compound & space group & system & functional & remark & result \\
\hline
Ge1 Pt2 & P31m, trigonal & cadmium-for-platinum substitution (Cd_Pt) (10-fold site), 1/18 substitution & hybrid DFT (HSE06) & - & D(E) averaged from about 0.4 eV below to about 0.4 eV above E_F 0.120 states/eV per atom \\
Al6Ge5 & R-3c & Si substituting for Al, 1 in 24 & DFT (LDA) & doubtful: it includes the strain energy of another functional's geometry & substitutional energy 1.0 eV \\
Cu2 I3 & Cc, monoclinic & mercury-for-copper substitution (Hg_Cu) (site 2 of 2), 1/12 substitution & DFT-PBEsol & - & substitutional energy -0.3 eV \\
(010) Ge4 Hf2 Ti3 surface & P21/c, monoclinic & 10.3-Å-thick slab & r2SCAN+SOC & - & WF 3.4 eV \\
RbTbCdTe3 & Cmcm & - & DFT-PBEsol & not the ground state & a-axis length 4.458 Å; cell length b 16.09 Å; unit cell dimension c 11.63 Å \\
Pd1 Sb2 Ti5 & I4/mcm, tetragonal & - & DFT-PBEsol & - & E_f -0.5 eV per atom \\
ordered Ta0.5Nb0.5Rh3Co3Al & Imm2, orthorhombic & - & MACE-MPA-0 (machine-learned potential) & - & G_H 68.00 GPa; polycrystalline Young's modulus (Hill) 184.1 GPa; Γ-point frequency of the computational cell's topmost phonon branch 298.0 cm⁻¹; formation energy referenced to the Amm2 phases of TaRh3Co3Al and NbRh3Co3Al -0.731 meV/atom; isotropic Poisson ratio (VRH) 0.353; speed of sound (longitudinal, polycrystalline) 5.461 km/s \\
Nb1 O5 V1 & Pnma, orthorhombic & bromine-for-oxygen substitution (Br_O) (site 3 of 4), 1/20 substitution & DFT-PBEsol & doubtful & total spin moment m_s of the cell 0.428 Bohr magnetons; highest spin moment of any atom 0.056 Bohr magnetons \\
α-cristobalite silicon dioxide & P41212, tetragonal & platinum-for-silicon substitution (Pt_Si), 1/8 substitution & PBEsol+SOC & doubtful: the moment doesn't fit the electron count, so bands are partly filled on this k-mesh & total spin moment m_s of the cell 1.054 Bohr magnetons; highest spin moment of any atom 0.472 Bohr magnetons; magnitude of the largest atomic orbital magnetic moment 0.231 Bohr magnetons \\
ZrAuZn2 & Fm-3m & (110) surface, 9.0 Å film & TM & doubtful: it includes the strain energy of another functional's geometry & specific surface energy 1.6 J m⁻² \\
(11-20) Ga1 Hf4 N2 Sn1 surface & P-6m2, hexagonal & 8.0-Å-thick slab & DFT (r2SCAN) & - & WF 3.5 eV \\
(110) Al3 Cu1 Pd4 surface & P4/mmm, tetragonal & 10.7-Å-thick slab & DFT-PBEsol & - & WF 4.8 eV \\
Sc6Sb2P & P-62m & - & OFR2 & - & D(E) averaged from about 0.4 eV below to about 0.4 eV above E_F 1.119 states/eV per atom \\
(100) Ag3 Au2 Pd2 surface & C2/m, monoclinic & 8.8-Å-thick slab & HISS & doubtful: it includes the strain energy of another functional's geometry & specific surface energy 1.2 J m⁻² \\
(110) ordered FrBr0.4I0.6 surface & C2/m, monoclinic & 10.1-Å-thick slab & hybrid DFT (HSE06) & - & average nearest-neighbor distance 3.607 Å; distance between the top and bottom atomic planes of the slab 9.255 Å; minimum interatomic distance 3.425 Å \\
Li1 Mo1 S2 & P-1, triclinic & neutral vacant sulfur site (Vac_S) (site 2 of 4), 32 atoms per supercell & HISS & - & calculated width of the largest electronic gap close to E_F 1.077 eV; calculated E_LUMO − E_HOMO 1.077 eV \\
(101) Eu1 Fe2 Si2 surface & I4/mmm, tetragonal & 3.6-Å-thick slab & DFT-PBEsol & - & net magnetic moment μ 2.0 μB/atom \\
LiBiF4 & I41/a & (101) surface, 14.3 Å film & HSE03 & - & ionization energy 7.6 eV \\
Ti2Pt2InBi & I-42d & (110) surface, 4.4 Å film & hybrid DFT (HSE06) & - & calculated smallest direct gap 0.327 eV \\
Cu2Al & Cmcm & (001) surface, 10.6 Å film & DFT (r2SCAN) & - & average nearest-neighbor distance 2.528 Å; distance between the top and bottom atomic planes of the slab 8.704 Å; minimum interatomic distance 2.516 Å \\
(010) Al3 As2 Sb1 surface & Pmn21, orthorhombic & 12.4-Å-thick slab & sX-LDA & doubtful: it includes the strain energy of another functional's geometry & specific surface energy 0.8 J m⁻² \\
Ta5W & Cmmm & - & r2SCAN+SOC & - & atomic volume 18 Å3/atom \\
Mo2 Pt2 Ta3 Ti1 & I4mm, tetragonal & - & DFT-PBEsol & - & E_f -0.4 eV per atom \\
Al8 Co4 Sc1 & I4/mmm, tetragonal & neutral vacant cobalt site (Vac_Co), 26-site supercell, all Δμ = 0 relative to the elemental phases & DFT (r2SCAN) & - & formation enthalpy 1.6 eV \\